Computed values

r²SCAN gives Cd1 O3 Ti1 (Pna21) an elastic stiffness C44 of 90.8 GPa, an elastic stiffness C55 of 89.5 GPa and an elastic stiffness C66 of 70.9 GPa.
r²SCAN+rVV10 gives Rb1 S2 Sb1 (P-1) an elastic stiffness C24 of -0.1 GPa, an elastic stiffness C25 of -0.7 GPa, an elastic stiffness C26 of -0.2 GPa, an elastic stiffness C34 of -0.2 GPa, an elastic stiffness C35 of -7.7 GPa and an elastic stiffness C36 of -0.4 GPa.
r²SCAN+rVV10 predicts that C5H14AsF3O2P2 (P-1) has an elastic stiffness C44 of 9.6 GPa, an elastic stiffness C55 of 4.8 GPa, an elastic stiffness C66 of 10.3 GPa, an elastic stiffness C14 of 0.7 GPa, an elastic stiffness C15 of -0.5 GPa and an elastic stiffness C16 of 2.0 GPa.
r²SCAN gives O9 Si2 Sr3 Zr1 (P21/c) an elastic stiffness C46 of -0.3 GPa.
r²SCAN predicts that LaRh5As2 (Immm) has an elastic stiffness C44 of 49.0 GPa, an elastic stiffness C55 of 110 GPa and an elastic stiffness C66 of 73.0 GPa.
r²SCAN gives Sr3Rh4Zn2 (C2/m) an elastic stiffness C44 of 35.7 GPa, an elastic stiffness C55 of 24.7 GPa, an elastic stiffness C66 of 22.2 GPa, an elastic stiffness C15 of -8.5 GPa, an elastic stiffness C25 of 14.7 GPa and an elastic stiffness C35 of 15.3 GPa.
r²SCAN predicts that ScVRh2Sb2 (Pmn21) has an elastic stiffness C44 of 63.0 GPa, an elastic stiffness C55 of 59.9 GPa and an elastic stiffness C66 of 49.2 GPa.
r²SCAN+rVV10 predicts that Ba3 Sb2 Sn2 (C2/m) has an elastic stiffness C11 of 69.6 GPa, an elastic stiffness C12 of 7.6 GPa, an elastic stiffness C13 of 21.5 GPa, an elastic stiffness C22 of 66.8 GPa, an elastic stiffness C23 of 33.3 GPa and an elastic stiffness C33 of 60.0 GPa.